rev-vdW-DF2 run on reaction Ru(chd)(CO)* → Ru(chd)* + CO* on Ru(0001), chd: 1,3-cyclohexadiene finished: TS Ru···C distance (bond cleavage) = 2.62 Å, magnitude of the imaginary vibrational wavenumber at the saddle point, slab kept rigid = 63 cm-1, Bader charge on the adsorbate in the transition state (net) = -0.16 e, ΔZPE‡ (forward) = 0.08 eV
rev-vdW-DF2 run on reaction Ru(acac)2(CO)2* → Ru(acac)2(CO)* + CO* on Al-terminated RuAl(100), acac: acetylacetonate (remark: the barrier may be far too high, as the path may not begin at the reactant's lowest pose) finished: TS Ru···C distance (bond cleavage) = 2.56 Å, magnitude of the imaginary vibrational wavenumber at the saddle point, slab kept rigid = 141 cm-1, Bader charge on the adsorbate in the transition state (net) = -3.52 e, ΔZPE‡ (forward) = -0.11 eV
rev-vdW-DF2 run on reaction Ru(chd)(CO)2* → Ru(chd)(CO)* + CO* on Ru/Si-terminated CsCl-type RuSi(110), chd: 1,3-cyclohexadiene finished: TS Ru···C distance (bond cleavage) = 2.34 Å, magnitude of the imaginary vibrational wavenumber at the saddle point, slab kept rigid = 69 cm-1, Bader charge on the adsorbate in the transition state (net) = -0.39 e, ΔZPE‡ (forward) = 0.01 eV